Computed values

L12 VPd3(111) surface, slab thickness = 4.4 Å
functional: r2SCAN+rVV10
surface energy: 1.89 J/m²